DFT results

[PBEsol] CdZn4O5 (Cm), neutral vacancy on the O sublattice (V_O) (site 4 of 5), supercell size: 30 atoms, reference: pure elements: ΔEf = 3.91 eV
[SevenNet-0 (machine-learned potential)] V3S4 (P63/m), neutral S vacancy (6-fold site), 28-atom cell, S-rich: ΔEf = 2.68 eV
[MS2] SnSi3Ge4 (P-43m), neutral Si interstitial, 32-atom cell, from the pure elements (remark: doubtful: it includes the strain energy of another functional's geometry): ΔEf = 4.31 eV
[PET-MAD-S 1.6 (machine-learned potential)] Sn2Si3Ge5 (Cm), neutral Ge vacancy (site 2 of 3), 30-atom cell, from the pure elements: ΔEf = 2.22 eV
[MACE-MPA-0 (machine-learned potential)] Nb2S2SeTe (P3m1), neutral vacancy on the S sublattice (V_S) (site 1 of 2), supercell size: 24 atoms, reference: pure elements (remark: doubtful: it includes the strain energy of another functional's geometry): ΔEf = 2.61 eV
[optB88-vdW] NbWSe4 (P-6m2), neutral vacancy on the Se sublattice (V_Se) (next to 3 W), supercell size: 24 atoms, reference: pure elements (remark: doubtful: it includes the strain energy of another functional's geometry): ΔEf = 3.52 eV
[PET-OMat-S (machine-learned potential)] TaMo2CrN4 (P3m1), neutral vacancy on the Cr sublattice (V_Cr), supercell size: 32 atoms, reference: pure elements: ΔEf = 0.35 eV
[PBEsol] RhPt (R-3m), neutral Rh antisite on the Pt site (Rh_Pt), in the rhodium-rich limit, using a cell of 32 atoms: ΔEf = -0.07 eV
[rSCAN] Li2CuO2 (Immm), neutral O vacancy, 25-atom cell, from the pure elements (remark: doubtful: it includes the strain energy of another functional's geometry): ΔEf = 2.52 eV
[PBEsol] AgCuAl3 (P3m1), neutral Cu antisite on the Ag site (Cu_Ag), supercell size: 30 atoms, reference: pure elements: ΔEf = -0.42 eV
[PBEsol] Si4Ge3Sn (Cm), neutral Ge antisite on the Sn site (Ge_Sn), supercell size: 32 atoms, reference: pure elements: ΔEf = -0.36 eV
[PBE+rVV10L] PbSnSTe (R3m), neutral Sn antisite on the S site (Sn_S), supercell size: 28 atoms, reference: pure elements (remark: doubtful): ΔEf = 1.82 eV
[PBEsol] Os3Sn15O14 (Cm), neutral Cu at an interstitial site (Cu_i), supercell size: 32 atoms, reference: pure elements: ΔEf = 2.29 eV
[r2SCAN] CaCd3 (Pm-3m), neutral Cd vacancy, 32-atom cell, Cd-rich: ΔEf = 0.53 eV
[r2SCAN] pyrite-type SiP2 (Pa-3), neutral B at an interstitial site (B_i), in the phosphorus-rich limit, using a cell of 24 atoms: ΔEf = 1.55 eV
[PET-OMat-S (machine-learned potential)] MnZnAl4Te8 (P1), neutral Al interstitial (Al_i), supercell size: 28 atoms, reference: pure elements: ΔEf = 1.55 eV